crystal, space group, system, theory, remark, minimum N-Pd distance [Å], d(N–nearest occupied ideal Pd site) [Å], N displacement from the center of the nearest Pd vacancy [Å]
palladium, "Fm-3m, No. 225", "N at a vacancy trap site, N adjacent to 5 Pd", DFT (r2SCAN), "run without spin, though r2SCAN would give the crystal moments", 1.94, 1.86, 2.1